r2SCAN meta-GGA gives V5Si (Cmmm) (at 5 GPa) a DOS within ~0.2 eV of EF of 0.813 states/eV per atom.
r2SCAN meta-GGA predicts that TaNbB3 (Amm2, No. 38) (+1.5% strain along the [010] axis, no transverse cell relaxation) has a DOS within ~0.2 eV of EF of 0.258 states/eV per atom, an E(ε) − E(0) of 3.303 meV atom⁻¹ and an axial stress under uniaxial loading (tensile positive) of 7.106 GPa.
rSCAN predicts that SrNi2P2 (I4/mmm, No. 139) has a DOS within ~0.2 eV of EF of 0.596 states/eV per atom.
r2SCAN+D3(BJ) gives PdTeI2 (P21/m, No. 11) (+0.75% shear deformation between [100] and [010]) (remark: doubtful: this method may have relaxed the cell to another structure than the given one) a DOS within ~0.2 eV of EF of 0.071 states/eV per atom.
HISS gives CuNiO2 (I4122) (+3% biaxial strain in the (100) plane) a DOS within ~0.2 eV of EF of 0.304 states/eV per atom, an E(ε) − E(0) of 11.44 meV atom⁻¹ and a mean in-plane stress σ∥ (positive = tensile) of 6.400 GPa.
MS0 predicts that Hf4MgN2Se (P-6m2, No. 187) has a DOS within ~0.2 eV of EF of 0.391 states/eV per atom.
rVV10 predicts that W2ZrS5Te (P3m1, No. 156) has a DOS within ~0.2 eV of EF of 0.252 states/eV per atom.
r2SCAN meta-GGA gives CrV2WN4 (P-6m2, No. 187) a DOS within ~0.2 eV of EF of 0.553 states/eV per atom.
rVV10 gives AgAuBi8 (C222, No. 21) (at the lattice parameters of AgAuSn8) (remark: doubtful) a DOS within ~0.2 eV of EF of 0.458 states/eV per atom.
rev-vdW-DF2 gives Sn2VSe4Te2 (P3m1) (remark: doubtful: it relaxed to a cell whose proportions differ from the given one's by over 8%) a DOS within ~0.2 eV of EF of 0.486 states/eV per atom.
DFT (PBEsol) gives Al2GaP2As (I4mm) (+0.5% biaxial strain in the (110) plane) a DOS within ~0.2 eV of EF of 0.428 states/eV per atom, an E(ε) − E(0) of 0.526 meV atom⁻¹ and a mean in-plane stress σ∥ (positive = tensile) of 1.060 GPa.
r2SCAN meta-GGA predicts that IrPdGe (P4/nmm, No. 129) ((100) biaxial strain, ε = +1%) has a DOS within ~0.2 eV of EF of 0.612 states/eV per atom, an E(ε) − E(0) of 2.213 meV atom⁻¹ and a mean in-plane stress σ∥ (positive = tensile) of 2.260 GPa.
DFT-LDA gives IrSi2 (C2/m, No. 12) a DOS within ~0.2 eV of EF of 0.305 states/eV per atom.
HSE06 hybrid DFT gives Hf3AuN (Pm-3m) a DOS within ~0.2 eV of EF of 0.353 states/eV per atom.
revTPSS predicts that ScTi2NiO6 (R3, No. 146) has a DOS within ~0.2 eV of EF of 0.452 states/eV per atom, a spin polarization near the Fermi level of -98.22 % and a largest atomic spin magnetic moment of 1.398 Bohr magnetons.
WC gives V2Pd3Au3 (Fmmm, No. 69) a DOS within ~0.2 eV of EF of 1.203 states/eV per atom, a spin polarization near the Fermi level of 93.63 % and a largest atomic spin magnetic moment of 2.181 Bohr magnetons.